r2SCAN+rVV10 predicts that antimony selenobromide (Pnma) has a density of 5.37 g/cm³ and a cohesive energy of 2.82 eV/atom. When it is measured, the density is 5.57 g/cm³ (298 K, X-ray).
PBE predicts that La<sub>4</sub>N<sub>2</sub>S<sub>3</sub> (C2/m) has a magnetic moment of 0.00 μB/atom.
r2SCANh predicts that cubic double perovskite Ba<sub>2</sub>YBiO<sub>6</sub> has a formation energy of -2.66 eV/atom.
r2SCAN gives Fe<sub>3</sub>GeAs<sub>2</sub> (P-62m) a magnetic moment of 0.39 μB/atom.
r2SCAN+rVV10 gives BaMnSn (P4/nmm) a density of 5.63 g/cm³, an energy above competing phases of 31 meV/atom, a cohesive energy of 3.60 eV/atom and a states at Fermi level of 0.09 per eV per atom.
r2SCAN+rVV10 gives EuMgPBr (P6<sub>3</sub>mc) a volume of 27.1 Å³/atom.
r2SCAN predicts that Be<sub>3</sub>Al<sub>2</sub>Si<sub>5</sub>C<sub>8</sub> (P3m1) (spin-unpolarized) has a formation energy of -0.23 eV/atom.
r2SCAN gives ordered W<sub>0.5</sub>Mo<sub>0.5</sub>O<sub>3</sub> (Pc) a volume of 13.3 Å³/atom.
r2SCAN+rVV10 predicts that NaLi<sub>2</sub>BN<sub>2</sub> (I4/mmm) has a magnetic moment of 0.00 μB/atom.
r2SCAN predicts that Ba<sub>2</sub>LaBiO<sub>6</sub> (R-3) has a density of 7.00 g/cm³, an energy above competing phases of -64 meV/atom and a cohesive energy of 5.33 eV/atom.
PBE gives Ta<sub>5</sub>Os<sub>2</sub>Cu (R-3m) a density of 17.04 g/cm³, a cohesive energy of 7.82 eV/atom and a states at Fermi level of 0.33 per eV per atom.
r2SCAN predicts that Ti<sub>6</sub>AlSi (P-6m2) has a volume of 16.0 Å³/atom.